DFT results

MoB2C [R-3m]
functional: time-dependent LDA
main peak of electron energy loss by TDDFT: 25.8 eV

Li3P [P6/mmm]
functional: time-dependent LDA
main peak of electron energy loss by TDDFT: 12.2 eV